When amorphous As37Se34Te29 is calculated with r2SCAN+rVV10 (remark: a learned potential made the glass; this method failed its lab check; its conductivities tend to be low), the 600 K thermal conductivity by the Allen-Feldman (AF) method is 0.136 W/m·K.
When a-Ge20Te21Se59 (at.%) is calculated with r2SCAN+rVV10 (remark: a learned potential made the glass; this method failed its lab check; its conductivities tend to be low), the 600 K thermal conductivity by the Allen-Feldman (AF) method is 0.133 W/m·K.